First-principles data

At the rev-vdW-DF2 level, NH2 on Cp-precovered Mo(110) (1.7 Cp/nm²) (1.75 nm² cell) shows a shortest N–Mo bond length between adsorbate and surface of 2.17 angstrom and a length of the N–H bond in the adsorbed state of 1.02 angstrom.